Computed values

Task: estimate the GGA-PBEsol result for Zr5CN4 (Immm).
Answer: bulk elastic modulus 263 GPa

Task: estimate the SevenNet-l3i5+D3(BJ) (machine-learned potential) result for Sb2Te5 (C2/m, monoclinic).
Answer: bulk elastic modulus 28 GPa

Task: estimate the r²SCAN result for CaPdPtAu4 (I-4m2).
Answer: bulk elastic modulus 135 GPa

Q: What does EAM (force field) give for Ti4Fe (I4/m, tetragonal)?
A: The bulk elastic modulus is 118 GPa.

Q: What does GGA-PBEsol give for RbCuF3 (I4/mcm, tetragonal)?
A: The bulk elastic modulus is 41 GPa.

Q: What does MACE-MPA-0 (machine-learned potential) give for InAl2Ga2BP6 (Cm, monoclinic)?
A: The bulk elastic modulus is 83 GPa.

Q: What does GGA-PBEsol give for Y3Cu2In3 (P-62m)?
A: The bulk elastic modulus is 74 GPa.

Task: estimate the r²SCAN result for Ca3MgS3O (Amm2, orthorhombic).
Answer: bulk elastic modulus 61 GPa

Task: estimate the GGA-PBEsol result for La2PdCuGe2 (P-6m2, hexagonal).
Answer: bulk elastic modulus 88 GPa

Task: estimate the GGA-PBEsol result for BiSb7 (R3m, rhombohedral).
Answer: bulk elastic modulus 43 GPa

Task: estimate the PET-OMat-S (machine-learned potential) result for Sc6BiSe3 (P2_1/m, monoclinic).
Answer: bulk elastic modulus 65 GPa

Q: What does GGA-PBEsol give for BaSrMn2F12 (R-3m, rhombohedral)?
A: The bulk elastic modulus is 60 GPa.